Computed values

We ran r²SCAN on Ba3Zn3Bi4 [P21/m] and found that its cell volume per atom is 34.7 Å³/atom.